HfCl4 adsorbed on a full inhibitor layer of (dimethylamino)dimethyl(octyl)silane (bound by SiMe2(nOct)(NMe2) + H* → SiC10H23* + C2H7N; 2.8 per nm²) on amorphous SiO2 surface with an OH density of 4.1 nm⁻² (in-plane cell area 1.45 nm²) was studied in ωB97M-V//r2SCAN+rVV10 (remark: not checked against measurements; one patch of a glass that a learned potential made; the slab has a lower form), where its molecular adsorption energy (negative if bound) equals -0.74 eV.
Within transition-state theory on rev-vdW-DF2//r2SCAN+rVV10 (no better than guessing on published processes), the initial uptake of GaCl3 with no inhibitor on clean Mo(110) compared with amorphous Al2O3 with an OH density of 7.2 nm⁻² (partial pressure of the precursor: 10 Pa) (remark: this method missed its lab check on sticking probabilities; first steps on ideal surfaces, not a film's selectivity; one patch of a glass that a learned potential made; the slab has a lower form; this approach missed its lab check on selectivity; uptake on Al2O3 may be too high; uptake on Mo(110) may be too high) is found to have a log10 of the uptake rate ratio of Mo(110) to Al2O3 at 250 °C of 0.2 and a log10 of the uptake rate ratio of Mo(110) to Al2O3 at 350 °C of 0.6.
Within transition-state theory on r2SCAN+rVV10, the reaction Ru(tmm)(CO)3 → Ru(tmm)(CO)2* + CO* (Ru(tmm)(CO)3 = tricarbonyl(trimethylenemethane)ruthenium) at a full inhibitor layer of aniline (bound by aniline → C6H6N* + ½ H2; 5.4 per nm²) on clean Cu(111) (1.48 nm² surface unit cell, gas-phase pressure of 10 Pa) (remark: not checked against measurements; a higher saddle may lie on the way; a surface atom is drawn up, over an unknown barrier; an unconfirmed saddle; with estimated vibrations) is found to have a lg(A/s⁻¹) for the forward reaction of the adsorbed reactant, T = 250 °C of 12.6, a log10 of the surface reaction rate constant relative to the adsorbed state, k in s⁻¹, T = 250 °C of -10.2, a log10(k_rev/s⁻¹) at 250 °C of 10.0 and a base-10 logarithm of the per-site forward rate in s⁻¹ at 250 °C, assuming no reverse reaction of -21.0.
Within transition-state theory on ωB97M-V//r2SCAN+rVV10, the reaction O-H* + AlMe2(OiPr) → O-AlMe2* + iPrOH (AlMe2(OiPr) = isopropoxodimethylaluminium) at a full inhibitor layer of (dimethylamino)trimethylsilane (bound by SiMe3(NMe2) + H* → SiC3H9* + C2H7N; 2.7 per nm²) on amorphous Al2O3 surface with an OH density of 7.2 nm⁻² (1.11 nm² surface unit cell, gas-phase pressure of 10 Pa) (remark: not checked against measurements; one patch of a glass that a learned potential made; the slab has a lower form; the top may be a constrained point on the way into the layer; with estimated vibrations) is found to have an Arrhenius activation energy of the surface reaction starting from the adsorbed state at 250 °C of 1.09 eV, a log10 of the surface reaction rate constant relative to the adsorbed state, k in s⁻¹, T = 250 °C of 2.5, a log10(k_rev/s⁻¹) at 250 °C of 1.9 and a log10 of the reactive uptake coefficient at 250 °C of -5.6.
Within transition-state theory on r2SCAN+rVV10, tetrakis(dimethylamido)hafnium adsorbed on a full inhibitor layer of butyl(dimethylamino)dimethylsilane (bound by SiMe2(nBu)(NMe2) + H* → SiC6H15* + C2H7N; 2.5 per nm²) on amorphous HfO2 surface with an OH density of 6.7 nm⁻² (1.19 nm² surface unit cell, gas-phase pressure of 10 Pa) (remark: not checked against measurements; one patch of a glass that a learned potential made; with estimated vibrations) is found to have a log10 θeq of the intact molecule at 250 °C, neglecting reactions of -9.0.
The reaction Ru(tmm)(CO)3 → Ru(tmm)(CO)2* + CO (Ru(tmm)(CO)3 = tricarbonyl(trimethylenemethane)ruthenium) on TiN(111), with a full layer of NH in the places of the next N (0.93 nm² cell) was studied in r2SCAN+rVV10 (remark: this method missed its lab check on barriers), where its activation energy from the adsorbed state equals 1.71 eV and its TS energy relative to separated reactants equals 1.20 eV.
Within rev-vdW-DF2//r2SCAN+rVV10, the reaction MoO2Cl2 → MoO2Cl* + Cl* at a full inhibitor layer of 3-hexyne (bound by hexyne + H* → C6H11*; 2.8 per nm²), less one molecule per cell, on wurtzite-structure (B4) CoO(0001) with 5.7 bridging OH per nm², standing in for the native oxide of cobalt (in-plane cell area 1.40 nm²) (remark: not checked against measurements; a lower path may exist; a surface atom is drawn up, over an unknown barrier; the reference layer relaxed to a lower form; the top may be a constrained point on the way into the layer; this method nearly closes the oxide's gap) is found to have a TS energy relative to separated reactants of -0.14 eV and a ΔETS, inhibited minus uninhibited surface, each at its best site of 1.93 eV.
H2 adsorbed on Cu2O(100) with 5.6 bridging OH per nm² (a model of copper's native oxide), carrying the product of O-H* + MoOCl4 → O-MoOCl3* + HCl (1.43 nm² cell, gas at 10 Pa) was studied in transition-state theory on optB88-vdW//r2SCAN+rVV10 (remark: not checked against measurements; the precursor's own reaction is doubtful), where its log10 θeq of the intact molecule at 250 °C, neglecting reactions equals -6.8.
Within optB88-vdW//r2SCAN+rVV10, the reaction Mo(CO)6 → Mo(CO)5* + CO* at a full inhibitor layer of 3-hexyne (bound by hexyne → C6H9* + ½ H2; 3.3 per nm²), less one molecule per cell, on bare Mo(110) (1.54 nm² cell) (remark: not checked against measurements; other bonds change too; the inhibitors move aside, over an unknown barrier) is found to have a ΔE_rxn (separated reactants → adsorbed products) of -2.86 eV.
Within optB88-vdW//r2SCAN+rVV10, the reaction [C4H10Si]H* + Hf(NMe2)4 → [C4H10Si]Hf(NMe2)3* + HNMe2 (Hf(NMe2)4 = tetrakis(dimethylamido)hafnium) at a full inhibitor layer of butylsilane (bound by SiH3(nBu) → SiC4H11* + ½ H2; 4.7 per nm²) on bare W(110) (1.48 nm² cell) (remark: not checked against measurements; from a constrained structure, not a true saddle) is found to have a TS energy relative to separated reactants of 4.27 eV and an activation energy from the adsorbed state of 5.12 eV.
Within optB88-vdW//r2SCAN+rVV10, the reaction C2H3O2* + H2O → AcOH + OH* at a full inhibitor layer of acetic acid (bound by AcOH + OH* → C2H3O2* + H2O; 3.8 per nm²) on amorphous RuO2 film on Ru(0001) bearing 3.8 OH/nm² (model of the native oxide on Ru) (in-plane cell area 1.57 nm²) (remark: r2SCAN+rVV10 missed its lab check on layers' densities and losses; a structure isn't fully relaxed; its electronic state is in doubt; one patch of a glass that a learned potential made; other bonds change too) is found to have a ΔE_rxn (separated reactants → adsorbed products) of 0.00 eV and a gaseous product desorption energy of 1.00 eV.
The reaction Hf(MeCp)2Me(OMe) → C14H19HfO* + H* (by C-H scission; Hf(MeCp)2Me(OMe) = methoxo(methyl)bis(methylcyclopentadienyl)hafnium) on NiAl (110), bare (in-plane cell area 0.92 nm²) was studied in optB88-vdW//r2SCAN+rVV10 (remark: not checked against measurements), where its ΔE_rxn (separated reactants → adsorbed products) equals -0.87 eV.